r2SCAN+rVV10 run on bottom Pt(111) / wurtzite Al0.67Sc0.33N (0001) / top Au(111) capacitor at short circuit, 8 cation planes thick, ordered alloy with zigzag chains of the rarer cation, fcc Pt and fcc Au strained to fit the film, abrupt single-domain model, polarized away from the top interface, at the interface that the polarization points away from (remark: not checked against measurements) finished: areal density of contacts between nitrogen in the film and gold in the electrode = 7.2 per nm², shortest N(film)–Au(electrode) distance = 2.20 Å, average N(film)–Au(electrode) bond length = 2.21 Å, areal density of contacts between scandium in the film and gold in the electrode = 3.6 per nm², shortest Sc(film)–Au(electrode) distance = 2.90 Å, average Sc(film)–Au(electrode) bond length = 2.90 Å